* (110) LaCoN₃ surface (C2/m), ISPIN = 1: r2SCAN meta-GGA specific surface energy 0.7 J/m^2
* (101) Sc₄Te₄Se surface (C2/m): r2SCAN meta-GGA specific surface energy 0.4 J/m^2
* (011̄2) Mn₃C₂ surface (R3̄c): r2SCAN meta-GGA specific surface energy 1.8 J/m^2
* (101̄7) Y₂SiTe surface (R3̄m): r2SCAN meta-GGA specific surface energy 0.8 J/m^2
* (301) UNi₈ surface (I4/mmm), ISPIN = 1: r2SCAN meta-GGA specific surface energy 1.9 J/m^2
* (011̄) Fe₄Ni₃ surface (P1̄): r2SCAN meta-GGA specific surface energy 2.5 J/m^2
* (001) Sc₂AgAl surface (P4/mmm): r2SCAN+rVV10 specific surface energy 1.6 J/m^2
* (013) HgGeS surface (Pmmn): r2SCAN+rVV10 (remark: perhaps lowered by a distortion) specific surface energy 0.3 J/m^2
* (101̄1) ScAsO₃ surface (R3m): r2SCAN meta-GGA specific surface energy 0.7 J/m^2
* (103) CsLiZnTe₂ surface (I4̄m2): r2SCAN+rVV10 (remark: may be polar) specific surface energy 0.3 J/m^2
* (0001) HfTi₃ surface (P6/mmm): r2SCAN+rVV10 specific surface energy 2.5 J/m^2
* (130) Ca₄MgO₅ surface (I4): r2SCAN meta-GGA specific surface energy 0.8 J/m^2
* (110) Ti₅Sn₅O₁₄ surface (P1): r2SCAN+U+rVV10 specific surface energy 0.5 J/m^2
* (100) Ni₂₀Sn₃B₆ surface (Fm3̄m), ISPIN = 1: RPBE specific surface energy 1.7 J/m^2
* (110) Pt₂CdSb surface (Fm3̄m): r2SCAN+rVV10 specific surface energy 0.9 J/m^2
* (111) Mg₇CdTa₁₆O₄₈ surface (Fmmm): r2SCAN meta-GGA specific surface energy 1.5 J/m^2
* (112̄0) MoGaGe surface (P3₂12): r2SCAN meta-GGA specific surface energy 1.8 J/m^2
* (110) Ba₂Sc₂O₅ surface (Ima2): r2SCAN meta-GGA (remark: may be polar) specific surface energy 1.6 J/m^2
* Ag3SbO4 (P4122), (001) surface: r2SCAN meta-GGA specific surface energy 0.7 J/m^2
* (112̄0) CdIn₄Sb₄S surface (R3m): r2SCAN+rVV10 specific surface energy 0.5 J/m^2
* (001) calcium ferrite-type strontium indate surface: r2SCAN meta-GGA specific surface energy 1.2 J/m^2
* Sr2Ti6O13 (C2/m), (20-1) surface: r2SCAN meta-GGA specific surface energy 0.8 J/m^2
* (100) CsSbI₄ surface (C2/c): r2SCAN+rVV10 specific surface energy 0.2 J/m^2
* (101̄) Ba₅Co₄MnO₁₄ surface (P2₁): r2SCAN+U specific surface energy 0.9 J/m^2
* (101̄2) Sc₅MgGa₃ surface (P6₃/mcm): r2SCAN meta-GGA specific surface energy 1.4 J/m^2
* Ba3Ru2O7 (I4/mmm), (001) surface: r2SCAN meta-GGA specific surface energy 0.4 J/m^2
* (111) Ta₂Nb surface (Fmmm): r2SCAN meta-GGA specific surface energy 2.7 J/m^2
* (011) Hf₃IrN surface (Cmcm): r2SCAN meta-GGA specific surface energy 2.2 J/m^2
* (0001) potassium calcium carbonate fluoride surface (P6̄m2): r2SCAN meta-GGA specific surface energy 0.5 J/m^2
* (112̄0) BaHgO₂ surface (R3̄m): r2SCAN meta-GGA specific surface energy 0.4 J/m^2
* (001) Co₄Ga₁₃ surface (C2/m), ISPIN = 1: r2SCAN meta-GGA specific surface energy 0.8 J/m^2
* (131) ZrSi2-type hafnium disilicide surface: r2SCAN meta-GGA specific surface energy 1.6 J/m^2